Simulation summary

KNaC2N2 (C2/c, monoclinic) was studied in DFT-HSE06, where its calculated E_gap equals 6.34 eV.

Li3SbSe2S2 (Fmm2) was studied in DFT-HSE06, where its calculated E_gap equals 2.68 eV.